Task: estimate the r²SCAN+rVV10 result for SnCsI2Cl in Cm.
Answer: electron density of states mass 0.49 m_e, effective density of conduction states at 300 K 8.7e+18 per cm³, distance to the next conduction band 0.00 eV, hole mass 0.068 m_e, hole density of states mass 0.073 m_e and effective density of valence states at 300 K 4.9e+17 per cm³

Task: estimate the r²SCAN result for LiKCsH3 in P21/m.
Answer: electron density of states mass 1.1 m_e, effective density of conduction states at 300 K 3.1e+19 per cm³, distance to the next conduction band 0.46 eV, hole mass 4.1 m_e, hole density of states mass 4.7 m_e and effective density of valence states at 300 K 2.6e+20 per cm³